AlGaTa2 (Pmmm); LDA (remark: doubtful: it includes the strain energy of another functional's geometry); formation energy -0.19 eV per atom